Computed values

MgNb2O6 [P42/mnm] was studied in r2SCAN+rVV10, where its density equals 4.99 g/cm³, its energy above competing phases equals 37 meV/atom and its cohesive energy equals 6.61 eV/atom. When MgNb2O6 (columbite, Pbcn) is measured, the density is 5.04 g/cm³.